DFT results

film of Nb on a-HfO2 | r2SCAN meta-GGA (remark: a learned potential made the glass) | work function of the parted electrode 3.811 eV | unrelaxed work of separation 3.098 J/m²